{"compound": "Ce₂NdTb₃N₆", "space_group": "C2/m", "method": "r2SCAN meta-GGA", "net moment without the 4f moments of Nd and Tb [μB per formula unit]": 0.00}